DFT results

| compound | space group | case | functional | result |
|---|---|---|---|---|
| PbBiO₂F (001) | P2₁/m, #11 | d_slab = 14.4 Å | SevenNet-l3i5 (machine-learned potential) | surface energy per unit area 0.4 J/m^2 |
| Zr₄GaAl | P4/mcc, #124 | V_Ga⁰, 24-atom supercell | r²SCAN+SOC | N(E) within ~0.4 eV of E_F 1.019 states/eV per atom |
| Zr₃Mn₂Zn (110) | P4/mmm, #123 | d_slab = 4.5 Å | WC | E_vac − E_F 3.4 eV |
| Sb₄SSeTe₄ | Cm, #8 | ultrathin sheet, number of layers: 2 | r²SCAN+D3(BJ) | hole conductivity effective mass (directional harmonic mean) 0.692 m0 |